With MACE-MPA-0 (machine-learned potential), we obtain for FeGe2 in I4/mcm (+3% uniaxial strain along [100], other dimensions held) a strain energy E_s of 7.355 meV/atom and a longitudinal stress in uniaxial tension (+) or compression (−) of 5.267 GPa.
Calculations on PtHgF6 in R-3 (+1.6% uniaxial strain along [0001], other dimensions held) with SevenNet-0 (machine-learned potential) yield a strain energy E_s of 0.580 meV/atom and a longitudinal stress in uniaxial tension (+) or compression (−) of 0.770 GPa.
Calculations on In₈NAs₇ in R3 (+1.5% shear deformation between [11̄00] and [0001]) with r²SCAN yield a strain energy E_s of 0.513 meV/atom and a shearing stress of 0.454 GPa.
With GGA-PBEsol, we obtain for MnCu₄Hg₅ in P4/mmm (+2.4% equibiaxial strain in (001)) (remark: doubtful) a strain energy E_s of 1.918 meV/atom.
Calculations on WZ InAs (uniaxial strain ∥ [0001]: +3%) with r2SCAN+D4 yield a strain energy E_s of 7.927 meV/atom and a longitudinal stress in uniaxial tension (+) or compression (−) of 2.991 GPa.
With DFT-LDA, we obtain for Ba₂MgS₂Br₂ in I4/mmm (+2.4% equibiaxial strain in (001)) a strain energy E_s of 8.588 meV/atom and a half-trace of the in-plane stress tensor (compression negative) of 2.070 GPa.
With SevenNet-0 (machine-learned potential), we obtain for Ti6O in P-31c (+1.2% biaxial strain in the (10-10) plane) a strain energy E_s of 2.019 meV/atom and a half-trace of the in-plane stress tensor (compression negative) of 1.791 GPa.
Calculations on MgBe3Ge4P8 in C2 (-2.25% biaxial strain in the (001) plane) with HSE (remark: doubtful: two programs disagree under PBEsol) yield a strain energy E_s of 11.77 meV/atom.
Calculations on InGaMgO₄ in R3m (-0.8% equibiaxial strain in (0001)) with GGA-PBEsol yield a strain energy E_s of 1.358 meV/atom and a half-trace of the in-plane stress tensor (compression negative) of -2.202 GPa.
Calculations on BaLaZnNbO₆ in P1 (uniaxial strain ∥ [001]: -3%) with GGA-PBEsol yield a strain energy E_s of 6.703 meV/atom and a longitudinal stress in uniaxial tension (+) or compression (−) of -5.367 GPa.
With GGA-PBEsol, we obtain for WRu₂Ni₃Al₄ in P4mm (uniaxial strain ∥ [110]: +2%) (remark: doubtful) a strain energy E_s of 3.937 meV/atom.
With PET-OMAD-S (machine-learned potential), we obtain for In3Ga4SbAs6 in R3m (+1% biaxial strain in the (0001) plane) a strain energy E_s of 1.727 meV/atom and a half-trace of the in-plane stress tensor (compression negative) of 1.092 GPa.
With Stillinger-Weber (force field), we obtain for ordered HgSe₀.₇₅Te₀.₂₅ in R3m (+2% equibiaxial strain in (0001)) a strain energy E_s of 5.625 meV/atom and a half-trace of the in-plane stress tensor (compression negative) of 1.521 GPa.
With rigid-ion Morse (force field), we obtain for ilmenite-type ZnSiO₃ (uniaxial strain ∥ [0001]: +1.2%) a strain energy E_s of 1.411 meV/atom and a longitudinal stress in uniaxial tension (+) or compression (−) of 4.127 GPa.
With MACE-MPA-0 (machine-learned potential), we obtain for Li₂RhGa in F4̄3m (+2.4% equibiaxial strain in (001)) a strain energy E_s of 4.533 meV/atom and a half-trace of the in-plane stress tensor (compression negative) of 2.268 GPa.
With r²SCAN, we obtain for LaAu₆Si₂ in P4/mmm (-1.6% equibiaxial strain in (001)) (remark: doubtful) a strain energy E_s of 0.854 meV/atom.
Calculations on Ta₄RhFe₃ in P4/mmm (+0.75% shear deformation between [100] and [001]) with HSE (remark: doubtful) yield a strain energy E_s of -2.470 meV/atom and a shearing stress of -1.407 GPa.
Calculations on C₂H₁₂F₆N₆Ti in C2/m (+2.4% equibiaxial strain in (001)) with r2SCAN+D3(BJ) yield a strain energy E_s of 2.408 meV/atom and a half-trace of the in-plane stress tensor (compression negative) of 1.634 GPa.
With PET-MAD-S 1.6 (machine-learned potential), we obtain for Zn₂SnGeN₄ in Pmn2₁ (+2.25% equibiaxial strain in (010)) a strain energy E_s of 12.38 meV/atom and a half-trace of the in-plane stress tensor (compression negative) of 6.946 GPa.
Calculations on kyanite (Al₂SiO₅) in P1̄ (uniaxial strain ∥ [100]: -1.6%) with PET-OMAD-S (machine-learned potential) yield a strain energy E_s of 2.510 meV/atom and a longitudinal stress in uniaxial tension (+) or compression (−) of -5.467 GPa.
Calculations on ordered Sn₀.₁Ge₀.₁Si₀.₈ in Imm2 (uniaxial strain ∥ [001]: +1%) with r²SCAN yield a strain energy E_s of 0.800 meV/atom and a longitudinal stress in uniaxial tension (+) or compression (−) of 1.210 GPa.
Calculations on LaPS in Pnma (uniaxial strain ∥ [100]: +3%) with PET-MAD-S 1.6 (machine-learned potential) yield a strain energy E_s of 6.565 meV/atom and a longitudinal stress in uniaxial tension (+) or compression (−) of 2.869 GPa.
With PET-OMAD-S (machine-learned potential), we obtain for SrCaCu4O4 in I-4m2 (+2.25% shear strain between [100] and [001]) a strain energy E_s of -0.092 meV/atom and a shearing stress of 0.472 GPa.
Calculations on CsNaCd2Sb2 in P-3m1 (-3% uniaxial strain along [1-100]) with PET-MAD-S 1.6 (machine-learned potential) yield a strain energy E_s of 4.129 meV/atom and a longitudinal stress in uniaxial tension (+) or compression (−) of -1.419 GPa.
With r²SCAN, we obtain for V₅Mo₃ in P4/mmm (+2.4% [001] uniaxial strain, lateral dimensions fixed) (remark: doubtful) a strain energy E_s of 8.134 meV/atom.
Calculations on Ga2Te5 in I4/m (+1% uniaxial strain along [100]) with GGA-PBEsol yield a strain energy E_s of 0.350 meV/atom and a longitudinal stress in uniaxial tension (+) or compression (−) of 0.432 GPa.
Calculations on SnPbGe₄Si₁₀ in Amm2 (+0.75% equibiaxial strain in (010)) with GFN1-xTB (tight binding) yield a strain energy E_s of 1.073 meV/atom and a half-trace of the in-plane stress tensor (compression negative) of 0.968 GPa.
Calculations on GaB₄AsSb₄ in Cm (-2.4% equibiaxial strain in (001)) with PET-OMAD-S (machine-learned potential) yield a strain energy E_s of 12.60 meV/atom and a half-trace of the in-plane stress tensor (compression negative) of -4.620 GPa.
Calculations on Ta2Ir5RuGe4 in I4/mmm (+1.6% biaxial strain in the (001) plane) with GGA-PBEsol (remark: doubtful) yield a strain energy E_s of 10.05 meV/atom.
With r²SCAN, we obtain for SiGe₃N₄O₂ in P1 (+1.5% equibiaxial strain in (001)) (remark: doubtful: two programs disagree under PBEsol) a strain energy E_s of 4.086 meV/atom.
Calculations on Ni₂Fe in P2/m (+3.6% shear deformation between [010] and [001]) with EAM (force field) yield a strain energy E_s of 6.292 meV/atom and a shearing stress of 5.311 GPa.
With r²SCAN, we obtain for InGa₃Sb₂As₂ in P3m1 (uniaxial strain ∥ [11̄00]: +1.2%) a strain energy E_s of 0.882 meV/atom and a longitudinal stress in uniaxial tension (+) or compression (−) of 0.963 GPa.